r2SCAN+rVV10 run on Cd2CoBr6(0001) surface [P-31m] finished: surface energy = 0.11 J/m²
DFT (r2SCAN) run on ErTaC2 [R-3m] finished: formation energy = -0.71 eV per atom